Calculated properties

[LAK on r2SCAN+rVV10 geometries] MoTe₂ (2H polytype, P63/mmc) containing 5.4×10²⁰ W atoms per cm³ on 4.17% of its Mo lattice sites, layered crystal in bulk form, neutral dopant superlattice, r2SCAN+rVV10 cell parameters of the undoped host, SOC excluded (remark: not checked against measurements): number of itinerant carriers in the host bands per dopant = 0.00
[rev-vdW-DF2] clean Ru(0001), band of the C-H stretch of CH bonded to two C and Ru (4 modes per cell) at the reacting site after the step C5H5* → C5H4* + H* (earlier: Cp is adsorbed alone), lateral cell size 1.0 nm² (remark: such values missed their lab check in r2SCAN+rVV10; the product may have lower forms): harmonic freq. (intensity-weighted avg.) = 3074 cm-1
[rev-vdW-DF2] F* on Si-terminated PtSi(011), axes b < a < c, the most weakly bound atom of an adsorbed layer of 10.1 F atoms/nm² (8 per cell), with the others left on the surface, most stable site (remark: the layer reconstructs the surface, and other reconstructions may be lower; metastable, as a structure with a displaced host atom lies lower): perpendicular height of fluorine measured from the outermost atoms of the clean surface = 1.43 angstrom, nearest-neighbor F–Si distance = 1.61 angstrom, distance between F and its nearest F neighbour in the adsorbed layer = 2.91 angstrom, Bader charge on F = -0.81 e
[ωB97M-V without VV10//ωB97X-D3(BJ)] gaseous LaCp2(SH), name: bis(cyclopentadienyl)(sulfanyl)lanthanum: permanent electric dipole moment = 3.81 D
[PBEsol (partly with r2SCAN force constants) + T-matrix and Boltzmann transport] bixbyite In₂O₃ (No. 206), barium at the indium position, S₆ site of the In sublattice, net charge -1, 1x10^20 defects per cm^3, ignoring scattering by free electrons and holes (remark: the same calculation in r2SCAN missed its lab check on dopants that give free carriers; the defect's scattering is probably a little low; rough, as an atom is too loosely held to be harmonic): 200 K lattice thermal conductivity = 13.5 W/m-K, 400 K lattice thermal conductivity = 7.08 W/m-K, 600 K lattice thermal conductivity = 5.04 W/m-K
[PBEsol on rescaled r2SCAN geometries] tetragonal RuO₂ (No. 136), interstitial phosphorus (Pᵢ) diffusion (remark: not checked against measurements; run without spin, though r2SCAN would give the crystal moments; a lower path may have been missed): Em (3D diffusion, without ZPE) = 1.87 eV, activation energy for three-dimensional migration including r2SCAN zero-point energy = 1.83 eV
[r²SCAN] m-HfO₂, complex of sulfur at the oxygen position and sulfur at the oxygen position, most stable geometry for each charge state (remark: the supercell may bias an open shell's anisotropy; not checked against measurements): P_min (q = -1, EF at VBM), lowest principal value of the elastic dipole tensor Pij (P > 0 for expansion) = 3.0 eV, intermediate principal value of the force dipole tensor (elastic dipole, positive for dilation of the crystal) in the -1 charge state, EF at the valence band top = 25.1 eV, maximum principal elastic dipole, charge -1, EF − E_VBM = 0 (positive for expansion) = 32.5 eV
[HSE06] H interstitial near the SiO₂/4H-SiC(112̄0) interface, 1.5 Å into 4H-SiC from interface 1, bonded to 1 C + 1 Si at charge +1 and to 2 Si at charge -1 (remark: one site in one model; this method missed its lab check): A_iso(29Si) of the atom with the highest spin population, q = 0 = -977.8 MHz
[LAK on r2SCAN geometries] amorphous In-Ga-Zn oxide (In:Ga:Zn = 3:1:2), In atom (with a share of the trapped electrons; neighbours O at 2.15, 2.21, 2.24, 2.28 and 2.40 Å; nearest metal In at 2.78 Å; 2.86 Å from the defect) at interstitial H (charge -1; as a hydroxyl; nearest metals Ga at 2.3 Å, Zn at 2.5 Å, In at 2.6 Å, In at 2.8 Å and Zn at 2.8 Å) (remark: such values missed their lab check, which had only other elements; a learned potential made the glass; it may ionize in a larger cell; metals trap two of the electrons, and in HSE06 such forms are almost never as stable as charge +1): ¹¹⁵In quadrupole coupling C_Q (eQV_zz/h) = -260 MHz, EFG asymmetry parameter η = 0.82
[HSE06 ΔSCF on r2SCAN+rVV10 geometries] (101) surface of α-cristobalite SiO₂ with a single-silanol density of 4.9 nm⁻², C atom (in C8H24N4O3Ta; bonded to 3 H and N; one of 7 alike) of the adsorbed product of the step O-Ta(NMe2)4* + O3 → O-Ta(NMe2)3(NMeCH2-OOOH)* (earlier: Ta(NMe2)5 binds at O-H and loses NMe2 as HNMe2), adsorbate coverage of 0.61 per nm² (remark: its lab check passed, but had no case like this; the product may have lower forms): C 1s binding energy (referenced to the vacuum level of the adsorbate-free surface, calibrated to one measured line) = 291.08 eV
[r²SCAN] O_i close to the Ge(001)–Al₂O₃ boundary, 0.6 Å into the Ge from interface 2, the lower (001) face of Ge against Al2O3, bonded to 2 Ge at charge 0, bonded to 1 Al + 2 Ge at charge -2 (remark: one site in one model; shallow levels aren't counted): q for all EF within the Ge band gap = 0.00 e
[r2SCAN+rVV10] wurtzite GaN with Sb on 16.7% of the cation sites, stress-free, one quasi-random Ga40Sb8N48 cell, lowest unconstrained path found for polarization reversal in 48 formula units (remark: the saddle is unconfirmed): volume per cation site (TS) = 24.71 Å^3, c/a at the transition state = 1.638, calculated energy gap (at the transition state) = 0.39 eV
[r2SCAN+rVV10] polar orthorhombic (Pca21) Hf0.5Zr0.5O2 with Ti on 12.5% of the cation sites, (001) film at -2% biaxial strain, one quasi-random Hf14Zr14Ti4O64 cell: V/N_cation = 32.01 Å^3, ⟨δ_polar⟩ of the anions from fluorite sites = 0.305 angstrom, in-plane film stress, averaged over the two in-plane directions (tensile > 0) = -9.4 GPa
[TASK] In_i near the a-Al₂O₃/a-InGa₃Zn₂O₈ interface, 5.7 Å into the amorphous InGa3Zn2O8 from interface 2, bonded to 6 O at charge +3, bonded to 1 In + 3 O at charge +1 (remark: one site in one model; a metastable level in HSE06; the glass itself may hold the carrier; not converged with the cell's size; the same calculation in HSE06 missed its lab check): defect level (+3/+2) above EV of a-InGa₃Zn₂O₈ = 2.71 eV
[HSE06 on r2SCAN+rVV10 geometries] non-polar orthorhombic (Pbcn) Hf0.75Zr0.25O2 with Ga on 6.25% of the cation sites and compensating vacancies on 1.56% of the O sites, stress-free, one quasi-random Hf23Zr7Ga2O63 cell (remark: not checked against measurements): calculated energy gap (counting any defect levels) = 5.33 eV
[r2SCAN+rVV10] amorphous silicon oxycarbide with 9% C and no H (modelled as Si42C10O64), reaction Si-C + CH3OH → Si-OCH3 + H-C of one molecule with one Si-C bond, at one 1.95 Å bond picked as typical, with the attacked Si bonded to 2 O and 2 C, and the leaving C to 4 Si at angles of 96°, 103° and 127° to the bond (remark: barely checked against measurements; the glass is a bond-switching model; probably about 0.2 eV too low, to judge by coupled cluster on molecules): TS energy (relative to the isolated molecule and bare glass) = 1.80 eV, Ea (from the molecule's lowest state next to the bond) = 2.46 eV
[r2SCAN+rVV10] Ir(111) + 1/4 ML O (fcc hollows, 2×2), band of the symmetric C-H stretch of CH3 bonded to C (one mode per cell) at the reacting site after the step Ru(EtCp)2 → C14H17Ru* + H* (Ru(EtCp)2 dissociates at a C-H bond of an ethyl's CH3), lateral cell size 1.0 nm² (remark: such values missed their lab check in r2SCAN+rVV10; the product may have lower forms): wave number (harmonic) = 3013 cm-1, band position with Morse anharmonic correction = 2883 cm-1, harmonic frequency of the deuterated isotopologue (D replacing H) = 2165 cm-1
[r2SCAN on r2SCAN+rVV10 geometries] bare monoclinic ZrO2(-111), intact adsorbed acetone, coverage 0.75 per nm² (remark: a bond of the surface opens): vacuum level (VL) shift due to the adsorbate, referenced to the adsorbate-free surface = -0.18 eV
[r2SCAN on r2SCAN+rVV10 geometries] (2×1)-reconstructed Ge(100) surface with each dimer atom capped by one H, C atom (in C2H6Ga; bonded to 3 H and Ga; one of 2 alike) of the adsorbed product of the step Ge-H* + GaMe3 → Ge-GaMe2* + CH4, adsorbate coverage of 0.78 per nm² (remark: the product may have lower forms): Q_Bader of C (ground state) = -0.37 e, Q_Bader of C (final state, incl. core-hole charge) = -1.21 e, screening electrons gained by the adsorbate with the core hole (Bader count, which overstates charge transfer) = 0.33
[PBE0-D3(BJ)//ωB97X-D3(BJ)] gas-phase abstraction step [Cu(dmap)2] + OH → [Cu(CH₃N(CH₃)CH₂C(CH₃)O)(dmap)] + H₂O, dmap: 1-dimethylamino-2-propoxide (remark: the same calculation in ωB97M-V missed its lab check on transition metals' reaction enthalpies): heat of reaction ΔH at 298 K = -193.6 kJ mol⁻¹
[PW6B95-D3(BJ)//ωB97X-D3(BJ)] RC for the gas-phase protolysis NiCl₂ + CH₃CH(CH₃)OH → Ni(CH₃CH(CH₃)O)Cl + HCl, triplet electronic state (remark: not checked against measurements): H − H(separated reactants) at 298 K = -97.0 kJ mol⁻¹
[RPBE + harmonic transition-state theory on rescaled rev-vdW-DF2 geometries and vibrations] out-diffusion of S toward the ferromagnetic Ni(100) surface, 1.8 S per nm², outward diffusion, most stable site at 2.15–4.3 Å depth to most stable site on the surface (remark: not checked against measurements; a host atom moved far off its site; rough, as the saddle is mainly a motion of other atoms; the saddle leads to a state with a displaced host atom; almost no barrier, so only a formal rate): decimal logarithm of the rate constant k in reciprocal seconds at 200 °C = 12.8, decimal logarithm of the rate constant k in reciprocal seconds at 300 °C = 12.8, decimal logarithm of the rate constant k in reciprocal seconds at 400 °C = 12.9
[HSE06 on r2SCAN geometries] amorphous Ga-Zn oxide (Ga:Zn = 1:1), Zn atom (bonded to 4 O; 3.89 Å from the defect) at an O vacancy holding one H (charge -1; as H on metal; the missing O was bonded to 2 Ga and 1 Zn; nearest metals Ga at 1.2 Å, Ga at 1.8 Å, Zn at 2.1 Å, Ga at 3.4 Å and Ga at 3.7 Å) (remark: such values missed their lab check; a learned potential made the glass; metals trap two of the electrons): ⁶⁷Zn NQCC (C_Q) = 25.8 MHz
[binary-encounter-Bethe (BEB) theory on G0W0 levels//ωB97X-D3(BJ)] gaseous AsH2(NEt2), name: (diethylamino)arsine (remark: not checked against measurements): peak position of the electron-impact ionization cross section = 69 eV